barium thioaluminate (P4/nbm), neutral V_S, 28-atom cell, chemical potentials of the pure elements / LDA (remark: doubtful: it includes the strain energy of another functional's geometry) / formation enthalpy: 3.82 eV